Calculated properties

otherwise H-covered diamond(001)-2×1, reaction CH3* → CH2* + H* (decomposition of an adsorbed fragment; the group's H moves to a surface C atom that is bonded to its site) at the two atoms of one dimer (C-CH3 and bare C), 1.01 nm² cell
functional: RPBE//r2SCAN+rVV10
remark: r2SCAN+rVV10 missed its lab check on barriers
reaction barrier: 1.50 eV
activation energy for the back reaction: 1.71 eV

OSG network (SiCOH) of composition Si22C22O33H66 with as many CH3 groups as silicon atoms, reaction Si-CH3 + NH3 → Si-NH2 + CH4 of one molecule with one Si-CH3 bond, at one 1.84 Å bond picked as typical, with the attacked Si bonded to 3 O and 1 C, and the leaving C to 3 H and 1 Si at angles of 109°, 111° and 113° to the bond
functional: PBE0-D3(BJ) on r2SCAN+rVV10 geometries
remark: barely checked against measurements; the glass is a bond-switching model; other bonds change too; probably about 0.2 eV too low, to judge by coupled cluster on molecules; includes the molecule's move from another atom, where it may react more easily
activation energy Ea from the lowest-energy pre-reaction state at the bond: 1.97 eV

Si(100)-(2×1), with one OH and one H on each dimer, and every OH on the same side of the row, reaction O-H* + SiMe3(NMe2) → O-SiMe3* + HNMe2 (SiMe3(NMe2) = (dimethylamino)trimethylsilane), 1.18 nm² cell
functional: r2SCAN+rVV10
remark: this method missed its lab check on barriers
transition-state energy relative to the adsorbed state: 0.54 eV
TS energy relative to separated reactants: -0.28 eV

chlorinated monoclinic HfO2(-111) at 2.3 terminal plus 6.9 bridging Cl per nm², etch step *HfCl2 + *O + HF(g) + H2O(g) → *HfCl2-F + *O-H + H2O(g) (HF splitting its H-F bond over HfCl2 and O, with H2O as the proton's relay), at a site where one Hf atom starts bonded to O at 1.98, O at 2.03, O at 2.06, O at 2.17, O at 2.31, Cl at 2.42, Cl at 2.73 Å, 1.31 nm² cell
functional: HSE06-D3(BJ)//r2SCAN+rVV10
remark: not checked against measurements; a barrierless path may exist; a higher saddle may lie on the way; includes the strain of a crowded layer
intrinsic barrier from the adsorbed state: 1.30 eV
TS energy relative to separated reactants: 0.48 eV
backward barrier from the adsorbed product state: 0.07 eV